- beta-Si₃N₄ (space group P6₃/m), zinc interstitial, net charge +2 e: r2SCAN + T-matrix (remark: not checked against measurements; the defect's scattering is probably a little low; a weak resonance can come from the cell's size; this method makes the pure crystal's conductivity far too high; rough, as an atom is too loosely held to be harmonic) phonon-scattering resonance frequency f_res 1.2 THz
- gaseous Ti(nPr)(NMe2)3: PBE0-D3(BJ) permanent electric dipole moment 1.27 D, HOMO level -6.07 eV, computed ΔE_HOMO-LUMO 5.65 eV, E_ZPVE 886.0 kJ mol⁻¹, standard molar entropy at 298 K 606 J/(mol K), harmonic wavenumber of the most intense infrared absorption 2972 cm^-1
- stepped Si(001)-(2×1) with rebonded SB steps, Cl-terminated except at the reaction site, reaction Br* + H* → HBr(g) (recombinative desorption) at two neighbouring rebonded atoms at a step's foot (Si-Br and Si-H), 4.73 nm² supercell: RPBE//r2SCAN+rVV10 (remark: r2SCAN+rVV10 missed its lab check on barriers; the saddle may be that of another motion) Ea 2.67 eV, reverse barrier height with respect to the products in their adsorbed state 0.05 eV, overall energy barrier including desorption (largest rise from any state to a later one) 2.73 eV
- amorphous In-Ga-Zn oxide (In:Ga:Zn = 4:2:3), O atom (bonded to 1 In, 1 Ga and 1 Zn; 3.36 Å from the defect) at interstitial H (charge -1; as a hydroxyl; nearest metals Zn at 2.7 Å, Ga at 2.7 Å, Zn at 2.7 Å, In at 2.8 Å and In at 3.0 Å): HSE06 on r2SCAN geometries (remark: such values missed their lab check; a learned potential made the glass; metals trap two of the electrons, and in HSE06 such forms are almost never as stable as charge +1; includes a lasting rearrangement of the glass) ¹⁷O quadrupole coupling C_Q (eQV_zz/h) 4.42 MHz
- a free-standing (111) film of 5 cation layers cut from polar orthorhombic (Pca21) Hf0.5Zr0.5O2, polar axis c, Hf and Zr in alternate planes, with 1 × (OH⁻ added on the positive face and H⁺ added on the negative face) per 45 Å² cell: r2SCAN on r2SCAN+rVV10 geometries (remark: not checked against measurements) specific surface energy (mean of both faces, relative to the crystal and free H2O at 0 K) 1.01 J/m^2, energy with respect to the bulk monoclinic (P21/c) phase and isolated H₂O at 0 K 341.3 meV per cation, parent-crystal ΔE vs. bulk monoclinic (P21/c) 54.6 meV per cation, E_ads per charge pair put on the faces of the bare film by taking up H₂O (negative if favourable) -2.275 eV
- clean W(110), reaction MoCl5 → MoCl5* (between the inhibitors) at a full inhibitor layer of butylamine (bound by BuNH2 → C4H10N* + ½ H2; 6.1 per nm²), less one molecule per cell,, surface cell area 1.48 nm²: r2SCAN+rVV10 (remark: not checked against measurements; the adsorbed precursor is ionized, so this holds only at about one per cell; the top may be a constrained point on the way into the layer) activation barrier from the adsorbed state 0.64 eV
- gaseous SnMeF3, name: trifluoro(methyl)tin: binary-encounter-Bethe (BEB) theory on Hartree-Fock orbitals with an ωB97M-V threshold (remark: not checked against measurements) electron-impact TICS at 15 eV 0.166 Å², electron-impact TICS at 20 eV 1.18 Å², electron-impact TICS at 30 eV 3.84 Å², electron-impact TICS at 50 eV 6.61 Å², electron-impact TICS at 70 eV 7.68 Å², electron-impact TICS at 100 eV 8.06 Å²
- C vacancy near the interface of SiO2 on 4H-SiC(11-20), 4H-SiC side of interface 2, depth 2.2 Å, site with 4 Si neighbors: HSE06 hybrid DFT (remark: one site in one model; one charge is only metastable; the defect moves or rebonds away from this site; a charge may be bound only by the small cell; this method missed its lab check) trap energy ET − EV for the 0/-1 transition, with EV of 4H-SiC 3.46 eV, 0/-1 transition level below the CBM of 4H-SiC -0.32 eV, Fermi level above the amorphous SiO₂ VBM at which charge states 0 and -1 have equal formation energy 5.57 eV, thermodynamic transition level (0/-1), energy below the conduction band minimum of amorphous SiO₂ 1.90 eV
- the gas-phase reaction Ir(acac)(C4H6) → Ir(acac) + butadiene, C4H6: butadiene, acac: acetylacetonato: a collision-limit estimate on ωB97M(2)//PBE0-D3(BJ) (remark: not checked against measurements) log10 of an upper bound on the high-pressure rate constant in s⁻¹ at 200 °C -27.4, log10 of an upper bound on the high-pressure rate constant in s⁻¹ at 300 °C -19.1, log10 of an upper bound on the high-pressure rate constant in s⁻¹ at 400 °C -13.3
- CNC(CH₃)NCO(ads) → CH₃C(N)NC(ads) + CO(ads) on Ir(111): rev-vdW-DF2 (remark: this method missed its lab check) activation energy from the adsorbed reactant 0.69 eV
- Br in place of one Ir atom 3.5 Å below the Si-terminated IrSi(011) surface, axes b < a < c: rev-vdW-DF2 (remark: a whole plane shifted sideways, so it may depend on the slab's size; metastable, as a structure with a displaced host atom lies lower) Δz of Br from the topmost clean-surface atoms (positive outward) -3.51 Å, distance of Br from the ideal lattice position 0.67 Å, shortest d(Br–Ir) 2.46 Å, shortest d(Br–Si) 2.53 Å, Bader effective charge of Br -0.42 e, greatest distance moved by a host atom 0.74 Å
- wurtzite ZnO (space group P63mc), interstitial As, with the pure elements as reservoirs: rev-vdW-DF2 with HSE06 band edges (remark: a lower state may be missing; an unsure finite-size correction; not checked against measurements) formation energy with the Fermi level at midgap 2.85 eV, thermodynamically stable charge state at EF = E_VBM + Eg/2 3 e
- Me2NH/Ti(0001) (clean surface), undissociated, 0.84 molecules/nm²: r2SCAN+rVV10 (remark: the slab's magnetism is unchecked; the slab's magnetism is probably much exaggerated; some Bader basins are ill defined) Bader charge on the adsorbate (net, positive for electron loss) -0.07 e
- a-InZnO (In:Zn = 1:1), Zn atom (neighbours O at 1.94, 1.94, 2.03, 2.25 and 2.27 Å; nearest metal Zn at 2.94 Å; 2.42 Å from the defect) at interstitial H (charge +1; as a hydroxyl; nearest metals Zn at 2.4 Å, In at 2.5 Å, Zn at 2.6 Å, In at 2.6 Å and In at 2.7 Å): HSE06 ΔSCF on r2SCAN geometries (remark: not checked against measurements; a learned potential made the glass; without the cell's charged background, about 0.2 eV higher per unit of positive charge) EB(Zn 2p) − ⟨EB(Zn 2p, defect-free film)⟩ -0.16 eV
- CH₂CHCCH(ads) → CHCHCCH(ads) + H(ads) on the Mo(110) surface: optB88-vdW//rev-vdW-DF2 (remark: not checked against measurements) ΔrE for separately adsorbed species -0.33 eV
- isolated system of one neutral manganese atom and one neutral rhenium atom, lowest-energy electronic solution found: scalar-relativistic r2SCAN E_HOMO at R = 0.3 Å -5.53 eV, E_HOMO at R = 0.35 Å -6.23 eV, E_HOMO at R = 0.4 Å -4.93 eV, E_HOMO at R = 0.45 Å -4.21 eV, E_HOMO at R = 0.5 Å -3.91 eV, E_HOMO at R = 0.6 Å -3.01 eV